* amorphous SiO$_2$ with 4.1×10¹⁴ OH/cm², Si2H6 adsorbed, 1.45 nm² slab cell, gas phase at 10 Pa: transition-state theory on optB88-vdW//r2SCAN+rVV10 (remark: not checked against measurements; one patch of a glass that a learned potential made; the slab has a lower form) log10(equilibrium coverage) of the molecularly adsorbed species at 250 °C, as a fraction of sites and with reactions neglected -5.2
* amorphous Al2O3 with 7.2 OH per nm², butylphosphonic acid adsorbed, 1.11 nm² cell, gas at 10 Pa: transition-state theory on r2SCAN+rVV10 (remark: not checked against measurements; one patch of a glass that a learned potential made; the slab has a lower form) log10(equilibrium coverage) of the molecularly adsorbed species at 250 °C, as a fraction of sites and with reactions neglected 0.0
* clean Cu(111) surface, Si2Cl6 adsorbed, 0.88 nm² slab cell, gas phase at 10 Pa: transition-state theory on r2SCAN+rVV10 (remark: a lower, reacted state exists) log10(equilibrium coverage) of the molecularly adsorbed species at 250 °C, as a fraction of sites and with reactions neglected -7.3
* bare Ru(0001), (cyclopentadienyl)tris(dimethylamido)hafnium adsorbed on a full inhibitor layer of iodoethane (bound by EtI → C2H4* + I* + ½ H2; 2.5 per nm²), less one molecule per cell,, 1.57 nm² cell, gas at 10 Pa: transition-state theory on r2SCAN+rVV10 (remark: not checked against measurements; with estimated vibrations) log10(equilibrium coverage) of the molecularly adsorbed species at 250 °C, as a fraction of sites and with reactions neglected 0.0
* amorphous HfO$_2$ with no terminating surface groups, MoCl5 adsorbed, 1.19 nm² slab cell, gas phase at 10 Pa: transition-state theory on HSE06-D3(BJ)//r2SCAN+rVV10 (remark: not checked against measurements; one patch of a glass that a learned potential made) log10(equilibrium coverage) of the molecularly adsorbed species at 250 °C, as a fraction of sites and with reactions neglected 0.0
* amorphous Si$_3$N$_4$ film surface with NH$_2$ and NH site densities of 4.3 and 4.3 nm⁻², respectively, trimethoxy(propyl)silane adsorbed, 1.16 nm² slab cell, gas phase at 10 Pa: transition-state theory on r2SCAN+rVV10 (remark: not checked against measurements; one patch of a glass that a learned potential made; the slab has a lower form) log10(equilibrium coverage) of the molecularly adsorbed species at 250 °C, as a fraction of sites and with reactions neglected -7.6
* amorphous TiO$_2$ with 4.1×10¹⁴ OH/cm², pyridine adsorbed, 1.46 nm² slab cell, gas phase at 10 Pa: transition-state theory on r2SCAN+rVV10 (remark: not checked against measurements; one patch of a glass that a learned potential made) log10(equilibrium coverage) of the molecularly adsorbed species at 250 °C, as a fraction of sites and with reactions neglected -0.7
* bare W(110), SiH2I2 adsorbed, 1.13 nm² cell, gas at 10 Pa: transition-state theory on rev-vdW-DF2//r2SCAN+rVV10 (remark: this method missed its lab check on desorption; a lower, reacted state exists) log10(equilibrium coverage) of the molecularly adsorbed species at 250 °C, as a fraction of sites and with reactions neglected 0.0
* Cu2O(100) with 5.6 bridging OH per nm² (a model of copper's native oxide), tetrakis(dimethylamido)hafnium adsorbed on a full inhibitor layer of acetic acid (bound by AcOH + OH* → C2H3O2* + H2O; 5.6 per nm²), 1.43 nm² cell, gas at 10 Pa: transition-state theory on HSE06-D3(BJ)//r2SCAN+rVV10 (remark: not checked against measurements; with estimated vibrations) log10(equilibrium coverage) of the molecularly adsorbed species at 250 °C, as a fraction of sites and with reactions neglected -17.0
* amorphous Ta2O5 with 4.7 OH per nm², tetrakis(dimethylamido)hafnium adsorbed on a full inhibitor layer of butanethiol (bound by BuSH + OH* → C4H9S* + H2O; 3.1 per nm²), 1.27 nm² cell, gas at 10 Pa: transition-state theory on rev-vdW-DF2//r2SCAN+rVV10 (remark: not checked against measurements; one patch of a glass that a learned potential made; the slab has a lower form; with estimated vibrations) log10(equilibrium coverage) of the molecularly adsorbed species at 250 °C, as a fraction of sites and with reactions neglected -10.9
* hydroxylated m-ZrO$_2$(-111) slab carrying 4.5 bridging OH per nm², dicarbonyl(methylcyclopentadienyl)(nitrosyl)molybdenum adsorbed, 1.33 nm² slab cell, gas phase at 10 Pa: transition-state theory on HSE06-D3(BJ)//r2SCAN+rVV10 (remark: not checked against measurements) log10(equilibrium coverage) of the molecularly adsorbed species at 250 °C, as a fraction of sites and with reactions neglected -4.1
* TiN(111) covered by a complete O layer continuing the N sublattice, with H on one third of the O atoms, 3-hexyne adsorbed, 0.93 nm² slab cell, gas phase at 10 Pa: transition-state theory on rev-vdW-DF2//r2SCAN+rVV10 (remark: not checked against measurements) log10(equilibrium coverage) of the molecularly adsorbed species at 250 °C, as a fraction of sites and with reactions neglected -6.2
* clean Mo(110) surface, butyltrihydroxysilane adsorbed, 1.12 nm² slab cell, gas phase at 10 Pa: transition-state theory on rev-vdW-DF2//r2SCAN+rVV10 (remark: this method missed its lab check on desorption) log10(equilibrium coverage) of the molecularly adsorbed species at 250 °C, as a fraction of sites and with reactions neglected -0.3